First-principles data

TaSTe (space group F-43m)
functional: PBE
formation energy: -0.66 eV/atom